Sc5PtZn4 (space group P4/mmm) by r2SCAN meta-GGA → DOS at the Fermi level 0.67 per eV per atom
tetragonal FeCo₃ (space group I4/mmm) by r2SCAN meta-GGA → DOS at the Fermi level 0.58 per eV per atom
orthorhombic Pd₈AuGa₂ (space group Immm) by r2SCAN meta-GGA → DOS at the Fermi level 0.40 per eV per atom
tetragonal LaNiGe₃ (space group I4mm) by r2SCAN meta-GGA → DOS at the Fermi level 0.22 per eV per atom